With r2SCAN-D4/SMD//B3LYP-D4, we obtain for the aqueous cleavage of the Si-O bond of Si(CH3)3-OSiH3 (a cluster model of a low-k organosilicate) by water (helped by F⁻) (3 further explicit waters, etchant at 1 mol/L, direct path with no adduct) (remark: this method missed its lab check) a G_rel of the reactant complex (RC) at 25 °C, with the infinitely separated reactants set to zero of 29.9 kJ/mol, a Gibbs energy of the transition state relative to the separated reactants (Si-O forms, Si-O breaks and H transfer, 25 °C) of 111.7 kJ/mol and a ΔG of the product complex vs. separated reactants (25 °C) of 28.6 kJ/mol. With PBE0-D3(BJ)/SMD//B3LYP-D4, we obtain for the aqueous cleavage of the Si-N bond of Si(NH2)2F-NHSiH3 (a cluster model of silicon nitride) by HF2⁻ (1 further explicit water, etchant at 1 mol/L, associative path) (remark: this method missed its lab check; with so few waters the separated reactants lie too high, so the etchant seems too reactive) a G_rel of the reactant complex (RC) at 25 °C, with the infinitely separated reactants set to zero of 22.9 kJ/mol, a first transition-state free energy with respect to infinitely separated reactants (silicon–fluorine bond formation and hydrogen transfer, 25 °C) of 45.9 kJ/mol, a Gibbs free energy at 25 °C of adduct intermediate Int1 referenced to the infinitely separated reactants of 22.5 kJ/mol, a Gibbs energy ΔG of the 2nd intermediate (addition complex) relative to the infinitely separated reactants at 25 °C of -11.1 kJ/mol, a Gibbs energy of the third activated complex (Si-F bond forming) minus the summed Gibbs energies of the individual reactants at 25 °C of 43.1 kJ/mol and a ΔG(INT3, adduct) vs. separated reactants at 25 °C of -6.4 kJ/mol. With ωB97M-V/C-PCM//B3LYP-D4, we obtain for the breaking of the gallium–oxygen bond by HF in water in the Ga(OH)2(H2O)–OIn(OH)2(H2O) cluster model of indium, gallium, zinc or tin oxide (for example IGZO or ITO) (3 additional explicit H₂O, etchant at 1 mol L⁻¹, path starting with binding of the new group at the metal center) (remark: this method missed its lab check; includes the metal's uptake of water; the metal may hold too few waters; forms with a further bridge, which can be much lower, were left out) a G_rel of the reactant complex (RC) at 25 °C, with the infinitely separated reactants set to zero of -82.9 kJ/mol, a free energy of the Ga–F bond-forming transition state TS1 relative to the isolated reactants at 25 °C of -52.7 kJ/mol, a Gibbs free energy of the intermediate (bond intact, new non-water ligand on the metal) relative to the separated reactants at 25 °C of -83.3 kJ/mol, a ΔG of TS2 vs. separated reactants (Ga–O cleavage, 25 °C) of -57.8 kJ/mol and a ΔG of the product complex vs. separated reactants (25 °C) of -68.8 kJ/mol. Calculations on the aqueous cleavage of the Si-N bond of SiH(OH)2-NHSiH3 (a cluster model of silicon nitride) by HF (3 further explicit waters, etchant at 1 mol/L, associative path) with PBE0-D3(BJ)/SMD//B3LYP-D4 (remark: this method missed its lab check) yield a G_rel of the reactant complex (RC) at 25 °C, with the infinitely separated reactants set to zero of 16.6 kJ/mol, a free energy of the Si–F bond-forming transition state TS1 relative to the isolated reactants at 25 °C of 52.8 kJ/mol, a ΔG of the adduct intermediate with respect to the separate reactants at 25 °C of -13.3 kJ/mol, a ΔG of TS2 vs. separated reactants (Si–N cleavage, 25 °C) of -4.3 kJ/mol and a ΔG of the product complex vs. separated reactants (25 °C) of -40.5 kJ/mol.